First-principles data

A neutral Sb vacancy (site 2 of 3) in Ba2Sn2Sb3 (space group P-1) (28-atom cell, from the pure elements) was studied in optB88-vdW (remark: doubtful: it includes the strain energy of another functional's geometry), where its formation energy equals -0.1 eV.